Compound	Space group	Method	Calculated E<sub>gap</sub> [eV]
tantalum oxyphosphate	Pnma	DFT-HSE06	4.62
CaLiP	Pnma	GW (G₀W₀@r2SCAN)	2.58